Calculated properties

formula & space group & system & theory & remark & result \\
\hline
LuLaCrGa$_6$ & No. 216 & - & r²SCAN & - & DOS within ~0.2 eV of E$_F$ 0.361 states/eV per atom; spin polarisation near the Fermi level 2.27 %; highest spin magnetic moment among all atomic sites 2.877 μ_B \\
rhenium diboride & No. 194 & at 8 GPa & r²SCAN & - & DOS within ~0.4 eV of E$_F$ 0.334 states/eV per atom \\
GeSiO4 & R-3m & - & GGA-PBE & - & heat of formation -2.11 eV atom⁻¹ \\
In$_2$GaAl$_2$P$_5$ & No. 44 & - & PET-OMat-S (machine-learned potential) & without LO-TO splitting & highest phonon wavenumber at q = 0 (without LO–TO splitting) 427 cm^-1 \\